We ran DFT-LDA on hexagonal ZnSiN2 in #187 and found that its density of states within about 0.2 eV of the Fermi level is 0.405 states/eV per atom and its mean Fermi velocity is 3.607 10⁵ m/s.
When rhombohedral ordered Sn0.2Si0.8C in #160 is calculated with PBE+D3(BJ), the calculated smallest direct gap is 2.485 eV.